RPBE//r2SCAN+rVV10 run on a rearranged form of fluorinated wurtzite ZnO(10-10), with F, after adsorbing 4.5 HF per nm², 1.34 nm² cell (remark: a rebuilt layer, which a real surface needn't reach) finished: surface-modification-induced change in vacuum level relative to the electrostatic potential at the slab center = -0.48 eV
HSE06//r2SCAN+rVV10 run on Si(100)-(2×1), with one OH and one H on each dimer, and every OH on the same side of the row, after replacing 1.7 OH per nm² by F, 1.18 nm² cell (remark: r2SCAN+rVV10 missed its lab check on level shifts) finished: surface-modification-induced change in vacuum level relative to the electrostatic potential at the slab center = 0.49 eV
rev-vdW-DF2//r2SCAN+rVV10 run on reconstructed, initially clean β-Ga2O3(010) surface with 2.9 adsorbed H atoms per nm², 1.37 nm² cell (remark: a rebuilt layer, which a real surface needn't reach) finished: surface-modification-induced change in vacuum level relative to the electrostatic potential at the slab center = -0.85 eV
rev-vdW-DF2//r2SCAN+rVV10 run on AlN(10-10), with one F on each top Al and one H on each top N, after replacing 6.5 N per nm² by 3 F each, 0.93 nm² cell (remark: a rebuilt layer, which a real surface needn't reach) finished: surface-modification-induced change in vacuum level relative to the electrostatic potential at the slab center = -0.56 eV
rev-vdW-DF2//r2SCAN+rVV10 run on monolayer MoS2, after replacing 1.4 S per nm² by Cl, 1.40 nm² cell finished: surface-modification-induced change in vacuum level relative to the electrostatic potential at the slab center = -0.08 eV
r2SCAN+rVV10 run on restructured amorphous InGaZnO4 bearing OH groups, of which 6.9 per nm² have been replaced with fluorine, 1.16 nm² cell (remark: one patch of a glass that a learned potential made) finished: surface-modification-induced change in vacuum level relative to the electrostatic potential at the slab center = 1.74 eV
r2SCAN+rVV10 run on fluorine-covered MgO(111) starting from 13.1 bridge-bonded F per nm², after 6.6 substitutions per nm² of one O by 2 F, 0.92 nm² cell (remark: a rebuilt layer, which a real surface needn't reach) finished: surface-modification-induced change in vacuum level relative to the electrostatic potential at the slab center = 0.53 eV
rev-vdW-DF2//r2SCAN+rVV10 run on (10-10) face of beta-Si3N4, initially pristine, after chlorine adsorption to a coverage of 9.1 atoms per nm², 1.32 nm² cell (remark: a rebuilt layer, which a real surface needn't reach) finished: surface-modification-induced change in vacuum level relative to the electrostatic potential at the slab center = -0.03 eV
rev-vdW-DF2//r2SCAN+rVV10 run on hydroxylated m-HfO2 (-111) surface, terminal OH density 2.3 nm⁻² and bridging OH density 2.3 nm⁻², following replacement of 1.5 OH nm⁻² by Br, 1.31 nm² cell finished: surface-modification-induced change in vacuum level relative to the electrostatic potential at the slab center = 0.20 eV
RPBE//r2SCAN+rVV10 run on hydroxylated bixbyite Y2O3(111), with 3.1 bridging OH per nm², after replacing 0.5 OH per nm² by Cl, 1.94 nm² cell finished: surface-modification-induced change in vacuum level relative to the electrostatic potential at the slab center = 0.33 eV
HSE06//r2SCAN+rVV10 run on initially bare α-quartz SiO2(0001), closed by siloxane bridges, after replacing 2.8 O per nm² by 2 F each, 1.44 nm² cell (remark: a rebuilt layer, which a real surface needn't reach) finished: surface-modification-induced change in vacuum level relative to the electrostatic potential at the slab center = 0.40 eV
rev-vdW-DF2//r2SCAN+rVV10 run on hydroxylated anatase TiO2(001) (4.7 nm⁻² terminal OH) with 6.2 nm⁻² adsorbed HF, 1.28 nm² cell (remark: a rebuilt layer, which a real surface needn't reach) finished: surface-modification-induced change in vacuum level relative to the electrostatic potential at the slab center = -0.43 eV
r2SCAN+rVV10 run on fluorinated rutile SnO2(110), with 4.7 terminal F and 4.7 bridging F per nm², after replacing 3.1 O per nm² by 2 F each, 1.29 nm² cell (remark: a rebuilt layer, which a real surface needn't reach; sensitive to the slab's thickness) finished: surface-modification-induced change in vacuum level relative to the electrostatic potential at the slab center = 0.81 eV
HSE06//r2SCAN+rVV10 run on initially bare bixbyite In2O3(111), after replacing 0.6 O per nm² by 2 Br each, 1.78 nm² cell finished: surface-modification-induced change in vacuum level relative to the electrostatic potential at the slab center = 0.26 eV
r2SCAN+rVV10 run on InP(110) + 1.4 Cl/nm² (adsorbed on the bare surface), 1.47 nm² cell (remark: this method missed its lab check on level shifts) finished: surface-modification-induced change in vacuum level relative to the electrostatic potential at the slab center = 0.41 eV
r2SCAN+rVV10 run on hydroxylated m-ZrO2(-111) (4.5 bridging OH nm⁻²) after exchange of 1.5 OH nm⁻² for Br, 1.33 nm² cell finished: surface-modification-induced change in vacuum level relative to the electrostatic potential at the slab center = 0.73 eV